Simulation summary

Compound; Symmetry; Case; Functional; Remark; Result
InGaN2 (11-20); P3m1, trigonal; 8.4 Å film; PET-OMat-S (machine-learned potential); -; surface energy per unit area 1.2 J m⁻²
W6Mo; C2/m, monoclinic; neutral vacancy on the W sublattice (V_W) (next to 2 Mo and 6 W), 28-atom cell; DFT-PBEsol; -; N(E) within ~0.4 eV of EF 0.501 states/eV per atom
VRuO4 (010); Cmmm, orthorhombic; 6.7 Å film; DFT-PBE; -; surface energy per unit area 0.4 J m⁻²
PI3 (phosphorus(III) iodide); R-3, rhombohedral; neutral F interstitial defect (F_i), 32-atom cell; PBE+D3(BJ); -; maximum displacement of a host atom from its unrelaxed position 1.058 angstrom
Re4S3Se2Te3; Cm, monoclinic; -; SevenNet-l3i5 (machine-learned potential); doubtful: it includes the strain energy of another functional's geometry; formation enthalpy -0.2 eV atom⁻¹
MoS2 (molybdenum(IV) sulfide); -; two-dimensional structure; AM05; -; conduction band minimum below the vacuum level 4.2 eV
SnSi3; P-4m2, tetragonal; Bi incorporated on the Sn sublattice (Bi_Sn), 1 in 8; DFT-r2SCAN; -; ΔE_sub 1.2 eV
NaP2BiSe6; P2_1, monoclinic; -; DFT-PBEsol; doubtful: it includes the strain energy of another functional's geometry; formation enthalpy -0.3 eV atom⁻¹